Simulation summary

Calculations on the (110) surface of germanium ditelluride (I-42d, #122) (8.3 Å film) with LDA (remark: doubtful: it includes the strain energy of another functional's geometry) yield a surface energy of 0.3 J/m2. Calculations on the (11-20) surface of ScHf3C2S2 (P3m1, #156) (5.0 Å film) with PBEsol yield a surface energy of 2.5 J/m2. Calculations on the (010) surface of V5Si (Cmmm, #65) (6.1 Å film) with HSE12s (remark: doubtful: it includes the strain energy of another functional's geometry) yield a surface energy of 3.4 J/m2. With vdW-DF2, we obtain for the (100) surface of Ta7Nb (I4/mmm) (4.6 Å film) (remark: doubtful: it includes the strain energy of another functional's geometry) a surface energy of 2.0 J/m2. With PBEsol, we obtain for the (110) surface of SrH4N2 (I41/amd, #141) (7.7 Å film) a surface energy of 0.3 J/m2. With PBEsol, we obtain for the (100) surface of SrMnGe (P4/nmm) (9.9 Å film) a surface energy of 1.0 J/m2. With r2SCAN, we obtain for the (100) surface of U2Co2Sn (P4/mbm) (10.8 Å film) (remark: doubtful: it includes the strain energy of another functional's geometry) a surface energy of 1.6 J/m2. Calculations on the (110) surface of Nb3Rh (Fm-3m) (4.5 Å film) with r2SCAN yield a surface energy of 2.2 J/m2. Calculations on the (100) surface of PdPtGe (P4/nmm, #129) (9.6 Å film) with HSE06 (remark: doubtful: it includes the strain energy of another functional's geometry) yield a surface energy of 1.4 J/m2. With PBEsol, we obtain for the (11-20) surface of CaLaPd4Ge2 (P-6m2, #187) (8.7 Å film) a surface energy of 1.2 J/m2. With HSE06, we obtain for the (11-20) surface of Pt2NiCuAl6 (P3m1, #156) (4.1 Å film) (remark: doubtful: it includes the strain energy of another functional's geometry) a surface energy of 1.5 J/m2. Calculations on the (100) surface of SmMnSi (P4/nmm, #129) (3.9 Å film) with MACE-MPA-0 (machine-learned potential) yield a surface energy of 1.4 J/m2.